Computed values

## heavily boron-doped 4H-SiC (P6_3mc) with 1.56% carbon-site substitution (7.6×10²⁰ cm⁻³), ordered neutral k-site dopants, 4 Si neighbors, undoped-host lattice (r2SCAN), site sym. 3m, w/o SOC
r2SCAN results
remark: not checked against measurements; another form is close in energy, and other methods may prefer it; its carriers are neither clearly free nor bound
atom-resolved magnetic moment M(B): 0.03 μB
magnetic moment on the neighbours of B: 0.01 μB